Computed values

| compound | space group | system | theory | remark | result |
|---|---|---|---|---|---|
| Ti3B4 | C2/m | sulfur dopant on a boron site (9-fold site), 1-in-20 replacement | DFT (PBEsol) | - | D(E) averaged from about 0.4 eV below to about 0.4 eV above E_F 0.338 states/eV per atom |
| NbFe2 | Fd-3m | - | r2SCAN meta-GGA | - | D(E) averaged from about 0.4 eV below to about 0.4 eV above E_F 0.978 states/eV per atom; degree of spin polarisation around E_F 33.82 %; highest spin moment of any atom 2.510 Bohr magnetons |
| scandium orthoniobate | C2/m | - | HSE06 hybrid DFT | - | unit-cell edge length a 12.85 angstrom; cell parameter along the b axis 3.889 angstrom; cell parameter along the c axis 6.832 angstrom; crystallographic density D_x 4.107 g/cm3; ⟨d_NN⟩ 1.922 angstrom; ∠(a, c) of the conventional cell 107.0 deg |
| PdAl2 | Fm-3m | Sb substituting for Pd, 1 in 16 | optB88-vdW | doubtful: it includes the strain energy of another functional's geometry | energy of substitution 1.9 eV |